When a rhombohedral Ni₂CuAl₅(11-20) slab [R3m, No. 160] (slab thickness = 4.2 Å) is calculated with HSE06, the mean density of states in a window of roughly ±0.2 eV centred on E_F is 0.460 states/eV per atom.